Computed values

MgRb4P2 (space group R-3m); WC (remark: doubtful: it includes the strain energy of another functional's geometry); formation energy per atom -0.31 eV per atom